First-principles data

Formula, System, Method, Remark, Result
Zr2Al2O7 with an amorphous structure, "reaction Al-O + HF → Al-F + H-O of one molecule with one Al-O bond, at one 2 Å bond picked as typical, with the attacked Al bonded to 6 O, and the leaving O to 2 Al and 1 Zr at angles of 98° and 126° to the bond, in the product", r2SCAN+rVV10, a learned potential made the glass; other bonds change too; the molecule falls apart with no barrier, net Bader charge of the aluminum atom under attack 2.52 e; atoms-in-molecules (AIM) net charge of the leaving oxygen -1.44 e; Bader charge of the molecule-derived F -0.85 e; Bader effective charge of the H atom that undergoes transfer 0.62 e
AlN with an amorphous structure, "reaction Al-N + HCl → Al-Cl + H-N of one molecule with one Al-N bond, at one 1.85 Å bond picked for a low transition state, with the attacked Al bonded to 4 N, and the leaving N to 4 Al at angles of 88°, 92° and 113° to the bond, in the product", r2SCAN+rVV10, a learned potential made the glass; other bonds change too; the molecule falls apart with no barrier; the attacked bond doesn't fully break, net Bader charge of the aluminum atom under attack 2.42 e; atoms-in-molecules (AIM) net charge of the leaving nitrogen -2.13 e; Bader charge of the molecule-derived Cl -0.94 e; Bader effective charge of the H atom that undergoes transfer 0.42 e